Simulation summary

Calculations on W at the [1-210](10-11) STGB in hcp Ru (tilt axis [1-210], boundary plane (10-11)) (replacing Ru at the most compressed boundary site, coverage of one solute atom per 0.66 nm²) with r2SCAN meta-GGA (remark: this method missed its lab check) yield a segregation energy ΔE_seg from a bulk Ru substitutional site (negative if bound) of 0.10 eV.

Calculations on the reaction O-H* + Ru(C6H6)(chd) → O-Ru(C6H6)(chd·H)* (Ru(C6H6)(chd) = (benzene)(1,3-cyclohexadiene)ruthenium) at a full inhibitor layer of (dimethylamino)trimethylsilane (bound by SiMe3(NMe2) + H* → SiC3H9* + C2H7N; 2.8 per nm²), less one molecule per cell, on amorphous SiO2 film surface with an areal OH density of 4.1/nm² (A = 1.45 nm² per cell) with rev-vdW-DF2//r2SCAN+rVV10 (remark: not checked against measurements; one patch of a glass that a learned potential made; the slab has a lower form) yield an E(adsorbed products) − E(separated reactants) of 0.18 eV.

With rev-vdW-DF2//r2SCAN+rVV10, we obtain for an inhibitor layer of imidazole (bound by imidazole → C3H3N2* + ½ H2) on pristine TiN(100) (A = 1.78 nm² per cell) (remark: r2SCAN+rVV10 missed its lab check on layers' densities and losses) a number of molecules per unit area at saturation (until sites run out or further molecules gain over 0.6 eV less than the first) of 3.9 molecules per nm².

With GGA-PBEsol, we obtain for interstitial Al in zinc-blende GaP (F-43m) (in the lowest form on its migration path) (remark: not checked against measurements) a relaxation volume ΔV_rel of the +3 charge state, Fermi energy at the valence band edge of 23.0 Å³ and a relaxation volume in charge state +3 with the Fermi level at the conduction band minimum of 12.9 Å³.